Sr(BrO<sub>3</sub>)<sub>2</sub>·H<sub>2</sub>O (C2/c)
functional: r²SCAN
electron effective mass at 8° from the c axis: 0.73 m0
m<sub>e</sub>* (8° from a*): 1.3 m0
electron effective mass m<sub>e</sub>* along the b direction: 16 m0

UKO<sub>3</sub>Br (Cmcm)
functional: r²SCAN
m<sub>e</sub>* along c: 6.6 m0